{"compound": "magnesium rhodium silicide (MgRhSi2)", "space_group": "Cmcm", "system": "(010) surface plane, 17.9 Å film", "method": "v2-sregTM", "density of states N(E) averaged over approximately E_F ± 0.2 eV [states/eV per atom]": 0.244}
{"compound": "Nb-Pd compound NbPd", "space_group": "P4/mmm", "method": "HSE06", "density of states N(E) averaged over approximately E_F ± 0.2 eV [states/eV per atom]": 0.596, "average band velocity magnitude at E_F [10⁵ m/s]": 7.299}
{"compound": "Ru4Pt3", "space_group": "I4/mmm", "method": "BEEF-vdW", "density of states N(E) averaged over approximately E_F ± 0.2 eV [states/eV per atom]": 0.880}
{"compound": "Ti-Fe-Ir compound Ti2FeIr", "space_group": "P4/mmm", "method": "r²SCAN", "density of states N(E) averaged over approximately E_F ± 0.2 eV [states/eV per atom]": 0.488, "average band velocity magnitude at E_F [10⁵ m/s]": 3.816, "DOS spin polarization near E_F [%]": 39.92, "Hill-averaged shear modulus G_H [GPa]": 95.89, "E_Hill [GPa]": 246.5, "elastic stiffness constant C11 [GPa]": 342.1}
{"compound": "Sr-Pd compound Sr2Pd3", "space_group": "Cmce", "system": "(110) surface plane, 7.2 Å film", "method": "r²SCAN+D3(BJ)-ATM", "density of states N(E) averaged over approximately E_F ± 0.2 eV [states/eV per atom]": 0.397}
{"compound": "Y-Ni-Zn compound YNi2Zn4", "space_group": "I4/mmm", "system": "(100) surface plane, 9.5 Å film", "method": "HISS", "density of states N(E) averaged over approximately E_F ± 0.2 eV [states/eV per atom]": 0.346}
{"compound": "Ca-Rh-Ag compound Ca4RhAg3", "space_group": "R-3m", "system": "(10-10) surface plane, 4.4 Å film", "method": "LDA", "remark": "doubtful", "density of states N(E) averaged over approximately E_F ± 0.2 eV [states/eV per atom]": 0.536}
{"compound": "NiAs-type nickel polonide (10-10) surface", "system": "10.8 Å film", "method": "HSE12s", "density of states N(E) averaged over approximately E_F ± 0.2 eV [states/eV per atom]": 0.452}
{"compound": "hafnium copper germanide (Hf2CuGe)", "space_group": "P2_1/m", "system": "(010) surface plane, 11.2 Å film", "method": "HSEsol", "density of states N(E) averaged over approximately E_F ± 0.2 eV [states/eV per atom]": 0.612}
{"compound": "Cr2Al", "space_group": "P-3m1", "system": "(10-10) surface, 10.5 Å film", "method": "r²SCAN", "remark": "doubtful", "density of states N(E) averaged over approximately E_F ± 0.2 eV [states/eV per atom]": 0.618, "DOS spin polarization near E_F [%]": -8.05, "highest spin moment of any atom [μ_B]": 3.215}
{"compound": "Y-Co-Ga compound YCoGa", "space_group": "P-62m", "method": "BLYP", "density of states N(E) averaged over approximately E_F ± 0.2 eV [states/eV per atom]": 0.851}
{"compound": "Ca-Mg-Y compound CaMgY2", "space_group": "P4/mmm", "method": "vdW-DF3-opt2", "density of states N(E) averaged over approximately E_F ± 0.2 eV [states/eV per atom]": 1.200, "average band velocity magnitude at E_F [10⁵ m/s]": 1.767}